At the rev-vdW-DF2 level, AlH(Me-amd) on Cu(111) (Me-amd: N,N'-dimethylacetamidinate) shows a shortest Al–Cu bond length between adsorbate and surface of 2.44 Å, a shortest H–Cu bond length between adsorbate and surface of 1.66 Å, an aluminum–nitrogen bond length in the adsorbate of 1.92 Å, a longest C–N bond in the adsorbed species of 1.45 Å, an aluminum–carbon bond length in the adsorbate of 2.33 Å and a length of the C–C bond in the adsorbed state of 1.49 Å.